First-principles data

According to RPBE, the (11-21) facet of hexagonal Fe2P (slab: large) has an adsorption energy of F by RPBE of -0.48 eV.

According to DFT (PBEsol), YbPdAuIn [F-43m] has a density of 12.67 g/cm³, an energy above competing phases of 38 meV/atom and a states at Fermi level of 0.99 per eV per atom.

According to r2SCAN+rVV10, RaBi2Te4 [Pnma] has a bulk modulus of 38 GPa.

At the r2SCAN meta-GGA level, CuSbTe [I4_1md] shows a volume of 28.5 Å³/atom.

According to r2SCAN meta-GGA, the (21-30) facet of kotulskite (PdTe) [P6_3/mmc] has a work function of 4.88 eV.

According to HSE06 hybrid DFT, Mo3S4 [R-3] has a calculated band gap of 0.00 eV. Experimentally, Mo3S4 (R-3) has a band gap of 0 eV (Mo6PbS8 type, a metal, no gap).

At the r2SCAN+rVV10 level, In2SbSeS [P-3m1] (elements: metals) shows an energy of the cheapest swap of two unlike atoms of 2.72 eV.

At the a learned potential (on structures that it relaxed and DFT didn't) level, Li4WO5 [P-1] (ion: O, by: vacancy, directions: 1) shows a migration barrier for O by vacancies along the easiest path, by a learned potential of 2.42 eV.